DFT results

Q: What does r2SCAN+rVV10 give for the etch step *Zr + *NH2 + HCl(g) → *Zr-Cl + NH3(g) (HCl turning NH2 into NH3; once the site has reacted with 2 HCl) on adsorbate-free ZrN(100) (1.36 nm^2 surface supercell) (remark: the saddle covers only a later part of the step)?
A: The q_Bader(N, reacting atom) at the TS is -1.40 e, the q_Bader(Cl, reacting atom) at the TS is -0.41 e and the q_Bader(H, reacting atom) at the TS is 0.35 e.

Task: estimate the r2SCAN+rVV10 result for the reaction N-SiH2(SiH3)* + NH3 → N-SiH2(NH2)* + SiH4 (co-reactant's ligand exchange; following N-H* + Si3H8 → N-SiH2(SiH3)* + SiH4; the grafted Si is bonded to one NH of the surface) on β-Si3N4(0001) surface with 6.0 NH2/nm² and 6.0 NH/nm² (slab area 1.50 nm² per cell) (remark: charges from the smooth valence density).
Answer: Bader partial charge q of the N reaction center in the transition state -1.58 e and Bader partial charge q of the H reaction center in the transition state 0.49 e

Q: What does r2SCAN+rVV10 give for the reaction NMe2* → NMe* + CH3* (ligand's decomposition on a metal; following HNMe2 → NMe2* + H) on Co(0001) clean surface (periodic surface cell, 0.84 nm²)?
A: The Bader charge of reacting N (TS) is -1.05 e and the Bader charge of reacting C (TS) is -0.09 e.

Task: estimate the r2SCAN+rVV10 result for the reaction Ga(CH3)3(g) + NH2* → NH(Ga(CH3)2)* + CH4(g) (exchange with a surface group; the two bonds swap partners) at a surface In atom on otherwise clean (10-10)-oriented InN surface (N-H at a neighbouring site, 1.61 nm² periodic surface cell) (remark: the surface rearranged as it relaxed).
Answer: Bader charge of reacting N (TS) -1.39 e, Bader charge of reacting H (TS) 0.37 e, Bader charge of reacting Ga (TS) 1.45 e and Bader charge of reacting C (TS) -0.41 e